At the r2SCAN meta-GGA level, an interstitial hydrogen atom in B1 Si1 W2 (Cmcm, #63) shows a binding energy of one added H atom of -1.06 eV, a volume that one added H atom takes up of 2.7 Å³ and a change of the cell's net moment with one H atom added of 0.00 μB.

According to r2SCAN meta-GGA, In1 Pd2 Y1 (Fm-3m, #225) has a density of 8.98 g/cm³, an energy above competing phases of 12 meV/atom, a cohesive energy of 4.55 eV/atom and a states at Fermi level of 0.47 per eV per atom.